Within rev-vdW-DF2//r2SCAN+rVV10, the reaction GaMe3 → GaMe2* + Me* (dissociative adsorption) on pristine α-quartz SiO₂(0001) reconstructed to close the surface with siloxane bridges (1.44 nm² supercell) (remark: r2SCAN+rVV10 missed its lab check on barriers; another bond may react more easily; may be largely strain) is found to have an activation energy of the backward reaction of 0.23 eV. CH₃C(O)O* → CH₂C(O)O* + H* on Rh(100) was studied in rev-vdW-DF2 (remark: this method missed its lab check), where its activation barrier relative to the adsorbed reactant equals 0.59 eV. interstitial H in amorphous Sn-Zn oxide (Sn:Zn = 1:2) (154-atom sample no. 5) was studied in r2SCAN + transition-state theory (remark: a learned potential made the glass; not checked against measurements), where its kinetic isotope effect for diffusion, D_H/D_D, at 100 °C equals 2.0, its kinetic isotope effect for diffusion, D_H/D_D, at 200 °C equals 1.7, its kinetic isotope effect for diffusion, D_H/D_D, at 300 °C equals 1.6 and its kinetic isotope effect for diffusion, D_H/D_D, at 400 °C equals 1.5. Within rev-vdW-DF2, an ordered monolayer of the amine C10H6F17N (R-NH2 → RNH2*, R = 1H,1H,2H,2H-perfluorodecyl) on bare monoclinic ZrO₂(001) substrate (molecular coverage 1.86 nm⁻², 1 per periodic cell) (remark: this kind of calculation missed its lab check; such tilts were far too large) is found to have a chain tilt angle from the surface normal of 64 deg. Within PBEsol on HSE06 geometries, a Ga vacancy (charge +3; 4.2 Å into the GaN from the interface at the N face (000-1) of GaN; nearest its centre are N at 0.7 Å, N at 1.6 Å and N at 1.7 Å) in a stack of GaN(0001) with an overlayer of Al₂O₃ (remark: atoms' shifts narrowly missed their lab check; one small model of the interface; the glass has partly ordered; atoms move off their sites) is found to have a defect-induced chemical shift of the gallium 2p binding energy (initial state, one atom, highest value among 3 environments at 3.1 Å from the defect centre) of 1.25 eV, a defect-induced chemical shift of the gallium 2p binding energy (initial state, one atom, 3rd highest value among 3 environments at 3.2 Å from the defect centre) of 0.19 eV, a defect-induced Ga 2p BE shift without final-state effects (one atom 3.2 Å from the defect center, 2nd highest signed value of the 3 site types there) of 0.27 eV, a defect-induced chemical shift of the gallium 2p binding energy (initial state, one atom, highest value among 3 environments at 3.2 Å from the defect centre) of 0.85 eV, an initial-state N 1s XPS shift produced by the defect at a single atomic site 3.2 Å from its center of 1.00 eV and a mean initial-state Ga 2p core-level shift (CLS) in binding energy due to the defect for 2 atoms at 3.3 Å from its centre of 0.98 eV. An H atom (neighbours Ga at 1.73 Å (which has 5 O), Ga at 1.92 Å (4 O); nearest O at 2.37 and 2.50 Å) at interstitial H (charge -1; as H on metal; nearest metals Ga at 1.7 Å, Ga at 1.9 Å, Ga at 2.8 Å, Ga at 2.9 Å and In at 3.3 Å) in a-In–Ga–Zn–O with cation ratio In:Ga:Zn = 3:2:1 was studied in r2SCAN (remark: such values missed their lab check, which had only other elements; a learned potential made the glass; usually not the lowest form at this charge), where its ²H C_Q equals 0.063 MHz and its quadrupolar asymmetry equals 0.06. Within r2SCAN, an unsupported 0.64-nm-thick nanosheet with (111) faces, made of tantalum nitride (space group Fm3̄m) (5 atomic layers thick, Ta-terminated top and bottom, current in the [101̄] direction at 300 K) (remark: not checked against measurements) is found to have a ballistic conductance per unit width for a Fermi level shift of -0.2 eV of 4.88 G₀/nm, a ballistic conductance per unit width for a Fermi level shift of -0.1 eV of 5.20 G₀/nm, a ballistic conductance per unit width for a Fermi level shift of +0.1 eV of 7.25 G₀/nm and a ballistic conductance per unit width for a Fermi level shift of +0.2 eV of 7.69 G₀/nm. W_Hf-Al_Hf in monoclinic hafnium oxide (charge -2, spin 3/2, about C1 symmetry, nucleus: W with 6 O at 2.02 to 2.23 Å, part of the defect and with the most spin) was studied in DD-PBE0 on HSE06 geometries, where its N↑ − N↓ in the atom's Voronoi cell equals 2.256 electrons. the third transition state in the aqueous cleavage of the Zr-O bond of Zr(OSiH3)2(OH)-OSiH3 (a cluster model of a silicate of Zr) by HCl (3 further explicit waters, etchant at 1 mol/L, its parts already together, a path on which the metal first binds the new group; at this point: Zr-O breaks) was studied in B3LYP-D4/C-PCM, where its Zr-O bond distance (bond to the leaving group) equals 2.710 Å and its magnitude of the unstable-mode frequency equals 267 cm^-1. An O atom (bonded to 3 Ga; 2.54 Å from the defect) at interstitial H (charge +1; as a hydroxyl; nearest metals Zn at 2.3 Å, Ga at 2.4 Å, Zn at 2.8 Å, Ga at 3.0 Å and Ga at 3.1 Å) in amorphous Ga-Zn oxide (Ga:Zn = 2:1) was studied in LAK on r2SCAN geometries (remark: such values missed their lab check; a learned potential made the glass), where its ¹⁷O C_Q equals 5.49 MHz. a shorted capacitor of polar (Pca21) Hf0.5Zr0.5O2 (001) between W(110) electrodes (8 cation planes thick, ordered alloy, bcc W strained to fit the film, abrupt single-domain model, polarization counted from cubic fluorite, with Nb in place of the metal of the electrode's first plane at its top interface, polarized toward the top interface) was studied in LDA on r2SCAN+rVV10 geometries (remark: not checked against measurements), where its out-of-plane electric field E_z inside the film (negative if antiparallel to P) equals -1.1 MV/cm. Within ωB97M-V//ωB97X-D3(BJ), the bimolecular oxidative-addition reaction between Ru(CH₂CHCH₂)₂(g) and SiH₂Cl₂(g) producing Ru(CH₂CHCH₂)₂(SiH₂Cl)Cl(g) (remark: this method missed its lab check on transition metals' reaction enthalpies; a species has a lower, rearranged form) is found to have a 298 K reaction enthalpy of -112.2 kJ mol⁻¹, a free enthalpy of reaction Δ_rG at 100 °C and 1 bar of -43.0 kJ mol⁻¹, a free enthalpy of reaction Δ_rG at 200 °C and 1 bar of -24.3 kJ mol⁻¹, a free enthalpy of reaction Δ_rG at 300 °C and 1 bar of -5.8 kJ mol⁻¹ and a free enthalpy of reaction Δ_rG at 400 °C and 1 bar of 12.5 kJ mol⁻¹. Within RPBE//rev-vdW-DF2, the reaction acac* → CH3C(CH)O* + CH3CO* on Al/Ru-terminated RuAl(110) (acac: acetylacetonate) is found to have an activation barrier relative to the adsorbed reactant of 0.64 eV. Si_Ga-Mg_Ga in 3C-gallium phosphide (minimum-energy configuration at every charge state) was studied in DD-r2SCAN (remark: not checked against measurements), where its lowest eigenvalue of the elastic dipole tensor in charge state 0 (positive for lattice expansion) equals 1.4 eV, its middle principal value of the elastic dipole tensor P_ij at q = 0 (positive = expands the crystal) equals 1.8 eV and its maximum eigenvalue of the elastic dipole tensor P_ij for q = 0 (positive = expansive) equals 2.4 eV. Within transition-state theory with Eckart tunneling on PBE0-D3(BJ)//ωB97X-D3(BJ), the bimolecular oxidative-addition reaction between IrH(PF₃)₃(g) and Si₂H₆(g) producing IrH(SiH₃)₂(PF₃)₃(g) (remark: the same calculation in ωB97M-V missed its lab check on rates; overstated, as the saddle lies below the reactants; may be far slower at low pressure) is found to have a log10 k at 100 °C (high-pressure limit, k in cm³ molecule⁻¹ s⁻¹) of -14.1, a log10 k at 200 °C (high-pressure limit, k in cm³ molecule⁻¹ s⁻¹) of -14.4, a log10 k at 300 °C (high-pressure limit, k in cm³ molecule⁻¹ s⁻¹) of -14.5 and a log10 k at 400 °C (high-pressure limit, k in cm³ molecule⁻¹ s⁻¹) of -14.6. Within PBEsol on rescaled r2SCAN geometries, an unsupported Ø 0.94 nm nanowire with [001] axial orientation, made of Al₃Hf (space group I4/mmm) (D0₂₂ structure, 36 atoms per repeat, Al₂₇Hf₉) (remark: this method missed its lab check on elements' work functions; partly reconstructed from the ideal cut; a lower structure may have been missed) is found to have a work function of 4.10 eV.